Computed values

Calculations on Ag1 Au2 Sn1 in P4/mmm, tetragonal with PET-OMat-S (machine-learned potential) yield a bulk modulus of 89 GPa.
Calculations on Mo1 N6 W5 in P-6m2, hexagonal with MACE-MPA-0 (machine-learned potential) yield a bulk modulus of 480 GPa.
Calculations on ordered VS₀.₅Te₁.₅ in P-3m1, trigonal with rVV10 yield a bulk modulus of 36 GPa.
Calculations on Ga3 Mg1 in Pm-3m, cubic with DFT (PBEsol) yield a bulk modulus of 59 GPa.